DFT results

PET-OMat-S (machine-learned potential) gives scandium niobate (Cmmm, #65) (-1.5% axial strain in the [010] direction) an energy relative to the unstrained cell of 2.258 meV/atom and a uniaxial stress, positive in tension of -4.027 GPa.

PBEsol predicts that ordered YSc0.5In0.5N2 (I4/mmm, #139) (biaxial ε∥ = +2%, (110) plane) has an energy relative to the unstrained cell of 12.12 meV/atom and a mean in-plane stress, positive in tension of 7.075 GPa.

PBE+D3(BJ) predicts that CsLaNF (R3m, #160) (+1.5% axial strain in the [11-20] direction) has an energy relative to the unstrained cell of 1.315 meV/atom and a uniaxial stress, positive in tension of 1.223 GPa.

PBEsol predicts that GaAl2As3 (P3m1, #156) (biaxial ε∥ = +1.2%, (0001) plane) has an energy relative to the unstrained cell of 3.131 meV/atom and a mean in-plane stress, positive in tension of 1.831 GPa.

rigid-ion Morse (force field) gives ordered Ba0.8Ca0.2O (I4/mmm, #139) (biaxial ε∥ = -0.8%, (100) plane) an energy relative to the unstrained cell of 0.880 meV/atom and a mean in-plane stress, positive in tension of -0.917 GPa.

PET-OMAD-S (machine-learned potential) gives TaNbCN (P4/mmm, #123) (+3% axial strain in the [001] direction) an energy relative to the unstrained cell of 15.11 meV/atom and a uniaxial stress, positive in tension of 14.09 GPa.

SevenNet-l3i5 (machine-learned potential) gives cubic perovskite SrNbO3 (biaxial ε∥ = -0.75%, (110) plane) an energy relative to the unstrained cell of 1.276 meV/atom and a mean in-plane stress, positive in tension of -2.006 GPa.

LDA predicts that Sr2CaTi3O9 (Cmmm, #65) (+2% axial strain in the [010] direction) has an energy relative to the unstrained cell of 3.885 meV/atom and a uniaxial stress, positive in tension of 5.703 GPa.

rigid-ion Morse (force field) gives Mg3Mn4O7 (Immm) (-2.4% biaxial strain in the (100) plane) an energy relative to the unstrained cell of 11.05 meV/atom and a mean in-plane stress, positive in tension of -7.345 GPa.

PET-OMat-S (machine-learned potential) gives Ga3AlP4 (Amm2) (+0.75% biaxial strain in the (001) plane) an energy relative to the unstrained cell of 0.930 meV/atom and a mean in-plane stress, positive in tension of 0.943 GPa.

SevenNet-0 (machine-learned potential) gives ordered Mg0.5Zn0.5Te0.25Se0.75 (Fmm2, #42) (+1.5% biaxial strain in (001), no Poisson relaxation) an energy relative to the unstrained cell of 3.618 meV/atom and a mean in-plane stress, positive in tension of 1.399 GPa.

PET-OMat-S+D3(BJ) (machine-learned potential) gives bixbyite yttria (biaxial ε∥ = -1.5%, (001) plane) an energy relative to the unstrained cell of 4.620 meV/atom and a mean in-plane stress, positive in tension of -3.376 GPa.

PET-OMAD-S (machine-learned potential) gives ordered In1.5Ga1.5N2As (P3m1, #156) (biaxial ε∥ = +0.5%, (10-10) plane) an energy relative to the unstrained cell of 0.443 meV/atom and a mean in-plane stress, positive in tension of 0.844 GPa.

PET-OMAD-S (machine-learned potential) predicts that a free-standing 2D crystal of molybdenum disulphide (uniaxial ΔL/L0 = +0.8% along the in-plane direction orthogonal to a shortest lattice vector) has an energy relative to the unstrained cell of 0.464 meV/atom and a uniaxial stress, positive in tension of 0.787 N/m.

PBE predicts that ordered Ta0.5Nb0.5As0.5P0.5 (Pmm2, #25) (+1.5% biaxial strain in (001), no Poisson relaxation) has an energy relative to the unstrained cell of 10.06 meV/atom and a mean in-plane stress, positive in tension of 6.418 GPa.

revPBE+D3(BJ) gives K4CdP2 (R-3m, #166) (+3% axial strain in the [0001] direction) an energy relative to the unstrained cell of 3.521 meV/atom and a uniaxial stress, positive in tension of 1.119 GPa.

PBEsol predicts that In2TeS (Fmmm) (+0.5% biaxial strain in the (001) plane) has an energy relative to the unstrained cell of 0.251 meV/atom and a mean in-plane stress, positive in tension of 0.293 GPa.

SevenNet-0 (machine-learned potential) predicts that ordered CuIn0.5Al0.5O2 (C2/m, #12) (biaxial ε∥ = -0.5%, (001) plane) has an energy relative to the unstrained cell of 0.501 meV/atom and a mean in-plane stress, positive in tension of -1.312 GPa.

PBEsol gives Mg4PbSiO8 (F-43m, #216) (+3% biaxial strain in (111), no Poisson relaxation) an energy relative to the unstrained cell of 18.79 meV/atom and a mean in-plane stress, positive in tension of 9.114 GPa.

GFN1-xTB (tight binding) gives CoNi3Si8 (Cmmm, #65) (biaxial ε∥ = -0.5%, (001) plane) an energy relative to the unstrained cell of 0.371 meV/atom and a mean in-plane stress, positive in tension of -0.643 GPa.

Stillinger-Weber (force field) gives Zn3SSe2 (I-4m2, #119) (-2% axial strain in the [001] direction) an energy relative to the unstrained cell of 1.873 meV/atom and a uniaxial stress, positive in tension of -1.359 GPa.

PET-OMat-S (machine-learned potential) gives ordered AlP0.25As0.75 (P-43m, #215) (+2% [001] uniaxial strain, lateral dimensions fixed) an energy relative to the unstrained cell of 3.165 meV/atom and a uniaxial stress, positive in tension of 2.183 GPa.

PET-MAD-S 1.6 (machine-learned potential) gives millerite (nickel monosulfide) (+2% biaxial strain in (0001), no Poisson relaxation) an energy relative to the unstrained cell of 9.349 meV/atom and a mean in-plane stress, positive in tension of 5.088 GPa.

PBEsol predicts that Nb2W2As3P5 (Cm) (+1% uniaxial strain along [010]) has an energy relative to the unstrained cell of 1.166 meV/atom and a uniaxial stress, positive in tension of 2.197 GPa.